Simulation summary

## Mn at the Mo/α-Al2O3 coincidence phase boundary, (110) plane of Mo against the Al-terminated (0001) plane of α-Al2O3, one solute atom per 0.77 nm², matched at 11:4 surface cells, rotated by 7.1°, Al2O3 strained by 2.4% and -3.9%
DFT-PBEsol results
remark: not checked against measurements; an idealized interface, with no sites tried inside the Al2O3; the cell's two interfaces act on each other across the thin layer
energy change on moving the solute from a substitutional site in bulk Mo to the most stable segregation site: -0.67 eV

## Mn at the Σ17 (530)/[001] STGB of body-centered cubic Mo, one solute atom per 0.87 nm²
DFT-PBEsol results
remark: the same calculation in r2SCAN missed its lab check
energy change on moving the solute from a substitutional site in bulk Mo to the most stable segregation site: -0.66 eV

## interfacial W in the Mo(110)/N-TaN(0001) coincidence interface (N-terminated TaN, WC structure type), one solute atom per 1.05 nm², matched at 15:14 surface cells, rotated by 0.4°, TaN strained by 1.4% and -0.7%
DFT-PBEsol results
remark: not checked against measurements; an idealized interface, with no sites tried inside the TaN
energy change on moving the solute from a substitutional site in bulk Mo to the most stable segregation site: -0.01 eV

## Nb at the coincidence interface of Mo(110) with β-Si3N4(0001), one solute atom per 1.05 nm², matched at 15:2 surface cells, rotated by 19.5°, Si3N4 strained by 3.6% and 1.5%
DFT-PBEsol results
remark: not checked against measurements; an idealized interface, with no sites tried inside the Si3N4
energy change on moving the solute from a substitutional site in bulk Mo to the most stable segregation site: -0.58 eV

## Al atom at the Mo/Ta coincidence interface with Mo(110) ∥ bcc Ta(110), substituting on the most open Mo site, one solute atom per 0.63 nm², matched at 9:8 surface cells, rotated by 19.5°, Ta strained by 1.1% and 1.1%
DFT-r2SCAN results
remark: not checked against measurements; an idealized interface, with no sites tried inside the Ta; an atom of the conductor has entered the other material
segregation energy ΔE_seg from a bulk Mo substitutional site (negative if bound): 0.04 eV

## Nb segregated to the coincidence interface between Mo(110) and Si-terminated 3C-SiC(111), one solute atom per 0.84 nm², matched at 6:5 surface cells, rotated by 19.5°, SiC strained by 2.3% and 0.2%
DFT-r2SCAN results
remark: not checked against measurements; an idealized interface, with no sites tried inside the SiC
energy change on moving the solute from a substitutional site in bulk Mo to the most stable segregation site: -0.30 eV

## Co-segregated Mo(001)/TiN(001) coincidence interface, one solute atom per 0.79 nm², matched at 8:9 surface cells, rotated by 45°, TiN strained by -0.7% and -0.7%
DFT-PBEsol results
remark: not checked against measurements; an idealized interface, with no sites tried inside the TiN
energy change on moving the solute from a substitutional site in bulk Mo to the most stable segregation site: -2.45 eV

## F segregated to the coincidence interface between Mo(110) and Ti(0001), most stable interstitial site, one solute atom per 1.05 nm², matched at 15:14 surface cells, rotated by 0.4°, Ti strained by 1.4% and -0.6%
DFT-r2SCAN results
remark: not checked against measurements; an idealized interface, with no sites tried inside the Ti; the partner has distorted; a lower, rearranged form isn't counted
segregation energy ΔE_seg from a bulk Mo substitutional site (negative if bound): -4.94 eV

## Cu segregated to the coincidence interface between Mo(110) and Ru(0001), substituting for Mo 1.2 Å from the interface plane, one solute atom per 1.05 nm², matched at 15:16 surface cells, rotated by 24.7°, Ru strained by 3% and 0.9%
DFT-r2SCAN results
remark: not checked against measurements; an idealized interface, with no sites tried inside the Ru
segregation energy ΔE_seg from a bulk Mo substitutional site (negative if bound): -0.33 eV